Calculated properties

With LDA, we obtain for tetragonal Fe5NiGa2 in I4/mmm, no. 139 a computed VBM–CBM gap of 0.00 eV.
Calculations on monoclinic Cs4SiGeS6 in Cm, no. 8 with HSE06 yield a computed VBM–CBM gap of 3.66 eV.
In the lab, ZnO0.5S0.5 (alloy) shows a band gap of 2.6 eV (films by pulsed laser deposition and ALD). Calculations on tetragonal Zn2SO in P-4m2, no. 115 with r²SCAN yield a computed VBM–CBM gap of 1.02 eV.
With HSE06, we obtain for Ga2Se2Te in I41md (+1.5% biaxial strain in the (100) plane) a computed VBM–CBM gap of 2.52 eV.